The Bi–vacancy pair (E center) in germanium (Ge) (at the measured lattice, charge 0, spin 1/2, about Cs symmetry, nucleus: Ge with 3 Ge at 2.47 to 2.50 Å, with the most spin, mean of 2 alike) was studied in HSE06 (remark: probably depends on the cell's size; sensitive to the k-mesh; rough, as it's sensitive to the k-mesh; the isotropic part lacks core polarization), where its principal ⁷³Ge hyperfine value (smallest in size) equals -99.1 MHz, its principal ⁷³Ge hyperfine value (middle in size) equals -99.8 MHz and its principal ⁷³Ge hyperfine value (largest in size) equals -127 MHz. Within HSE06, Ge on Al's site next to a vacancy of Al in wurtzite AlN (space group P63mc) (charge 0, spin 1, about C1 symmetry, nucleus: Ge with 4 N at 1.79 to 1.90 Å, part of the defect, 3.75 Å from the atom with the most spin) (remark: the isotropic part lacks core polarization) is found to have a principal ⁷³Ge hyperfine value (smallest in size) of 0.28 MHz, a principal ⁷³Ge hyperfine value (middle in size) of 0.32 MHz and a principal ⁷³Ge hyperfine value (largest in size) of 0.38 MHz.